PBEsol on r2SCAN geometries gives vacancy-assisted Ge migration in tantalum nitride (space group P-62m, no. 189) (on Ta's site, paired with a vacancy of Ta) (remark: not checked against measurements; may not be converged with the cell's size; a structure wasn't relaxed in its final electronic state) a solute–vacancy binding energy (positive = attractive) of -0.33 eV.
PBEsol on r2SCAN geometries gives vacancy-assisted Ca migration in platinum dialuminide (space group Fm-3m, no. 225) (on Al's site, paired with a vacancy of Al) (remark: not checked against measurements) a solute–vacancy binding energy (positive = attractive) of 0.78 eV.
RPBE on r2SCAN geometries gives vacancy-assisted Nb migration in ScAl (space group Pm-3m, no. 221) (on Al's site, paired with a vacancy of Al) (remark: not checked against measurements) a solute–vacancy binding energy (positive = attractive) of -0.13 eV.
RPBE on r2SCAN geometries predicts that vacancy-assisted K migration in rhodium aluminide (space group Pm-3m, no. 221) (on Al's site, paired with a vacancy of Al) (remark: not checked against measurements) has a solute–vacancy binding energy (positive = attractive) of -0.01 eV.
DFT (r2SCAN) predicts that Fe migration by the vacancy mechanism in Ni3Si (space group Pm-3m) (on Ni's site, paired with a vacancy of Ni) (remark: not checked against measurements) has a solute–vacancy binding energy (positive = attractive) of 0.05 eV.
RPBE on r2SCAN geometries predicts that vacancy-assisted Li migration in RuTi (space group Pm-3m, no. 221) (on Ru's site, paired with a vacancy of Ru) (remark: not checked against measurements) has a solute–vacancy binding energy (positive = attractive) of 0.02 eV.
PBEsol on r2SCAN geometries predicts that Zn migration by the vacancy mechanism in IrAl (space group Pm-3m) (on Al's site, paired with a vacancy of Al) (remark: not checked against measurements) has a solute–vacancy binding energy (positive = attractive) of -0.11 eV.
PBEsol on r2SCAN geometries gives Os migration by the vacancy mechanism in HfB2 (space group P6/mmm) (on Hf's site, paired with a vacancy of Hf) (remark: not checked against measurements; may not be converged with the cell's size) a solute–vacancy binding energy (positive = attractive) of 0.88 eV.
PBEsol on r2SCAN geometries predicts that vacancy-assisted In migration in cobalt disilicide (space group Fm-3m, no. 225) (on Si's site, paired with a vacancy of Si) (remark: not checked against measurements; may not be converged with the cell's size; the host rearranges differently round the pair and the lone vacancy) has a solute–vacancy binding energy (positive = attractive) of 0.68 eV.
DFT (r2SCAN) gives vacancy-assisted Ir migration in niobium monocarbide (space group Fm-3m, no. 225) (on C's site, paired with a vacancy of C) (remark: not checked against measurements) a solute–vacancy binding energy (positive = attractive) of 0.00 eV.
PBEsol on r2SCAN geometries gives Rh migration by the vacancy mechanism in Ru2Al3 (space group I4/mmm) (on Ru's site, paired with a vacancy of Ru) (remark: not checked against measurements) a solute–vacancy binding energy (positive = attractive) of 0.07 eV.
PBEsol on r2SCAN geometries predicts that Ca migration by the vacancy mechanism in Ti2AlN (space group P63/mmc) (on Al's site, paired with a vacancy of Al) (remark: not checked against measurements) has a solute–vacancy binding energy (positive = attractive) of 0.20 eV.
DFT (r2SCAN) predicts that vacancy-assisted Sn migration in palladium silicide (space group P-62m, no. 189) (on Pd's site, paired with a vacancy of Pd) (remark: not checked against measurements; the host rearranges differently round the pair and the lone vacancy) has a solute–vacancy binding energy (positive = attractive) of 0.34 eV.
optB86b-vdW on r2SCAN geometries predicts that vacancy-assisted Ag migration in niobium disilicide (space group P6222, no. 180) (on Nb's site, paired with a vacancy of Nb) (remark: not checked against measurements) has a solute–vacancy binding energy (positive = attractive) of 0.15 eV.
PBEsol on r2SCAN geometries predicts that vacancy-assisted Mg migration in titanium monosilicide (space group Pnma, no. 62) (on Si's site, paired with a vacancy of Si, axes b < c < a) (remark: not checked against measurements) has a solute–vacancy binding energy (positive = attractive) of 0.06 eV.
DFT (r2SCAN) gives Y migration by the vacancy mechanism in WSi2 (space group I4/mmm) (on W's site, paired with a vacancy of W) (remark: not checked against measurements; may not be converged with the cell's size) a solute–vacancy binding energy (positive = attractive) of 0.33 eV.
PBEsol on r2SCAN geometries predicts that K migration by the vacancy mechanism in HfN (space group Fm-3m) (on Hf's site, paired with a vacancy of Hf) (remark: not checked against measurements) has a solute–vacancy binding energy (positive = attractive) of 0.03 eV.
optB86b-vdW on r2SCAN geometries gives vacancy-assisted Re migration in Ti2AlC (space group P63/mmc, no. 194) (on Al's site, paired with a vacancy of Al) (remark: not checked against measurements) a solute–vacancy binding energy (positive = attractive) of 0.18 eV.
RPBE on r2SCAN geometries gives Mn migration by the vacancy mechanism in HfC (space group Fm-3m) (on C's site, paired with a vacancy of C) (remark: not checked against measurements) a solute–vacancy binding energy (positive = attractive) of 0.25 eV.
RPBE on r2SCAN geometries gives vacancy-assisted Sc migration in vanadium nitride (space group P-6m2, no. 187) (on V's site, paired with a vacancy of V) (remark: not checked against measurements; a structure wasn't relaxed in its final electronic state) a solute–vacancy binding energy (positive = attractive) of 0.67 eV.
RPBE on r2SCAN geometries gives vacancy-assisted Ca migration in nickel monosilicide (space group Pnma, no. 62) (on Si's site, paired with a vacancy of Si, axes b < a < c) (remark: not checked against measurements; the host rearranges differently round the pair and the lone vacancy) a solute–vacancy binding energy (positive = attractive) of 0.70 eV.
DFT (r2SCAN) predicts that Ru migration by the vacancy mechanism in ZrSi2 (space group Cmcm) (on Zr's site, paired with a vacancy of Zr, axes c < a < b) (remark: not checked against measurements) has a solute–vacancy binding energy (positive = attractive) of 0.17 eV.
optB86b-vdW on r2SCAN geometries predicts that Li migration by the vacancy mechanism in RhSi (space group Pnma) (on Si's site, paired with a vacancy of Si, axes b < a < c) (remark: not checked against measurements) has a solute–vacancy binding energy (positive = attractive) of 0.16 eV.
PBEsol on r2SCAN geometries gives vacancy-assisted Ir migration in niobium diboride (space group P6/mmm, no. 191) (on Nb's site, paired with a vacancy of Nb) (remark: not checked against measurements) a solute–vacancy binding energy (positive = attractive) of 0.20 eV.